r²SCAN predicts that tetragonal I$_{3}$K$_{2}$Na in I4/mmm has a minimum optical phonon frequency ω$_{min}$ at the Γ point (imaginary modes negative) of 28.27 cm-1, an average high-frequency dielectric constant of 2.849, a direction-averaged n(0) of 1.688 and an extraordinary minus ordinary refractive index of -0.002.